Simulation summary

r2SCAN+U predicts that Y3Fe2B3O12 (Ia-3d) has an E_form of -2.9 eV atom⁻¹.